Simulation summary

Cs₂Cd₂SSe₂ in No. 12 (-2% biaxial strain in the (100) plane) was studied in DFT-r2SCAN, where its total energy per atom referenced to zero strain equals 3.583 meV per atom and its average in-plane stress (tensile positive) equals -0.852 GPa.
orthorhombic lanthanum orthotantalate (+3% biaxial strain in the (100) plane) was studied in DFT-r2SCAN, where its total energy per atom referenced to zero strain equals 16.16 meV per atom and its average in-plane stress (tensile positive) equals 6.005 GPa.
ordered HgS₀.₅Te₀.₅ in No. 115 (+1% biaxial strain in the (001) plane) was studied in CHGNet 0.3.0 (machine-learned potential), where its total energy per atom referenced to zero strain equals 0.251 meV per atom and its average in-plane stress (tensile positive) equals 0.154 GPa.
CaReF6 in R-3 (+2% biaxial strain in the (11-20) plane, other dimensions held) was studied in PET-OMat-S (machine-learned potential), where its total energy per atom referenced to zero strain equals 1.169 meV per atom and its average in-plane stress (tensile positive) equals 0.555 GPa.
ordered W₀.₂₅Mo₀.₇₅Se₂ in No. 187 (+1.5% uniaxial strain along [11-20]) was studied in r2SCAN+rVV10, where its total energy per atom referenced to zero strain equals 2.457 meV per atom and its longitudinal stress in uniaxial tension (+) or compression (−) equals 2.500 GPa.
Within PET-MAD-S 1.6 (machine-learned potential), WCo in Pmma (+1.5% biaxial strain in the (001) plane) is found to have a total energy per atom referenced to zero strain of 9.017 meV per atom and an average in-plane stress (tensile positive) of 7.328 GPa.
Y₂BiO₂ in No. 139 (+4.5% uniaxial strain along [100]) was studied in r2SCAN+SOC (remark: doubtful), where its total energy per atom referenced to zero strain equals 9.358 meV per atom.
Within SCAN, ordered Sc₀.₅Al₀.₅N in No. 123 (-2.4% biaxial strain in the (001) plane) is found to have a total energy per atom referenced to zero strain of 18.00 meV per atom and an average in-plane stress (tensile positive) of -13.24 GPa.
Within GFN1-xTB (tight binding), wurtzite carborundum (-1.5% uniaxial strain along [0001]) is found to have a total energy per atom referenced to zero strain of 3.610 meV per atom and a longitudinal stress in uniaxial tension (+) or compression (−) of -6.822 GPa.
Within DFT (LDA), rock-salt gallium mononitride (+4.5% biaxial strain in the (110) plane) is found to have a total energy per atom referenced to zero strain of 59.42 meV per atom and an average in-plane stress (tensile positive) of 20.85 GPa.
Within LDA+SOC, 3R-molybdenum(IV) sulfide in No. 160 (+1% uniaxial strain along [1-100]) is found to have a total energy per atom referenced to zero strain of 1.155 meV per atom and a longitudinal stress in uniaxial tension (+) or compression (−) of 2.179 GPa.
Within HSE12s, Pt₆CdAg₃ in No. 6 (+1.5% biaxial strain in the (010) plane) (remark: doubtful) is found to have a total energy per atom referenced to zero strain of 6.985 meV per atom.
Within MACE-MPA-0 (machine-learned potential), ordered Al₀.₅In₀.₅O in No. 107 (+2% uniaxial strain along [110]) is found to have a total energy per atom referenced to zero strain of 4.161 meV per atom and a longitudinal stress in uniaxial tension (+) or compression (−) of 4.213 GPa.
Within DFT-r2SCAN, ordered Ba₀.₈Ca₀.₂Te in No. 139 (+1.6% biaxial strain in the (110) plane) is found to have a total energy per atom referenced to zero strain of 5.163 meV per atom and an average in-plane stress (tensile positive) of 1.178 GPa.
Within DFT-PBEsol, Cs4Cu3Ag in Pmm2 (+2% biaxial strain in the (001) plane) (remark: doubtful) is found to have a total energy per atom referenced to zero strain of 1.878 meV per atom.
Within MS2, zinc-blende Si₀.₅Ge₀.₅ in No. 216 (+3.6% uniaxial strain along [001], other dimensions held) is found to have a total energy per atom referenced to zero strain of 12.75 meV per atom and a longitudinal stress in uniaxial tension (+) or compression (−) of 5.242 GPa.
Ga₄Al₂P₃As₃ in No. 115 (+4.5% uniaxial strain along [100], other dimensions held) was studied in PET-OMat-S (machine-learned potential), where its total energy per atom referenced to zero strain equals 17.46 meV per atom and its longitudinal stress in uniaxial tension (+) or compression (−) equals 5.383 GPa.
Within r2SCAN+D3(BJ)-ATM, post-perovskite calcium metastannate (+1% uniaxial strain along [100]) is found to have a total energy per atom referenced to zero strain of 1.298 meV per atom and a longitudinal stress in uniaxial tension (+) or compression (−) of 3.421 GPa.
Within DFT (LDA), GaIn₄P₂As₃ in No. 44 (+3% biaxial strain in the (001) plane) is found to have a total energy per atom referenced to zero strain of 11.90 meV per atom and an average in-plane stress (tensile positive) of 2.422 GPa.
orthorhombic OsB2 in Pmmn (+2% biaxial strain in the (001) plane) was studied in PET-OMat-S (machine-learned potential), where its total energy per atom referenced to zero strain equals 13.17 meV per atom and its average in-plane stress (tensile positive) equals 10.65 GPa.
ZrTiCo₂Cu₂In₂ in No. 115 (+1.6% biaxial strain in the (110) plane, other dimensions held) was studied in PET-MAD-S 1.6 (machine-learned potential), where its total energy per atom referenced to zero strain equals 6.738 meV per atom and its average in-plane stress (tensile positive) equals 4.326 GPa.
Ba₃In₂O₆ in No. 139 (+2% biaxial strain in the (110) plane) was studied in BEEF-vdW, where its total energy per atom referenced to zero strain equals 7.206 meV per atom and its average in-plane stress (tensile positive) equals 3.266 GPa.
Within SOGGA11, B4 magnesium selenide (+1.2% biaxial strain in the (10-10) plane) is found to have a total energy per atom referenced to zero strain of 1.136 meV per atom and an average in-plane stress (tensile positive) of 0.621 GPa.
WMo₈ in No. 139 (+3.6% biaxial strain in the (100) plane) was studied in PET-MAD-S 1.6 (machine-learned potential), where its total energy per atom referenced to zero strain equals 45.76 meV per atom and its average in-plane stress (tensile positive) equals 13.28 GPa.